When LaBiFe2O6 (lanthanum bismuth iron oxide) (R32) is calculated with RPBE (remark: doubtful: it includes the strain energy of another functional's geometry), the E_f is -1.7 eV per atom.
When TaNbSe5 (tantalum niobium selenide) (Cm) (under uniaxial strain of +3% in the [001] direction, other dimensions fixed) is calculated with PBE, the calculated min. direct gap is 0.707 eV.
We ran HSE06@PBE on a 2D form of ordered MoS1.5Se0.5 (uniaxial strain ε_xx = +1.5%, x ∥ shortest lattice vector) and found that its calculated min. direct gap is 2.071 eV.
We ran PBEsol on a 2D form of BaSn3O4 (barium tin oxide) (remark: doubtful) and found that its E_vac − E_CBM is 3.5 eV.